Computed values

When Ta3Nb2N5 (space group P-6m2) is calculated with PET-MAD-S 1.6 (machine-learned potential), the C44 is 208.8 GPa and the Voigt-Reuss-Hill Poisson ratio ν_VRH is 0.186.
We ran PET-OMat-S (machine-learned potential) on Se(Si) in K2NiF4-type Ca2SiO4 (substituted fraction x = 1/5) and found that its substitution energy is 7.75 eV.
We ran LDA on Bi(Sn) in Mg2Sn2PAs3 (space group C2) (substituted fraction x = 1/8) and found that its calculated electronic gap between occupied and empty levels is 0.000 eV.
When the (100) surface of SnTe3 (space group P4/nmm) (4.4 Å film) is calculated with r2SCAN, the E_surf is 0.23 J/m^2.